{"formula": "slab model of the orthorhombic Pca21 HfO2 (111) surface (free-standing, 6 cation layers)", "case": "polar axis c, OH⁻ and H⁺ added on the positive and negative faces (1 × each), co-doped 2 Gd for Hf and 1 O vacancy per 45 Å² cell, dopants in the middle layers", "xc": "PBEsol on r2SCAN+rVV10 geometries", "remark": "not checked against measurements; the doped film is only metastable", "dissolution energy of bixbyite Gd2O3 with displaced host cations forming monoclinic HfO2 [eV per Gd]": 0.230}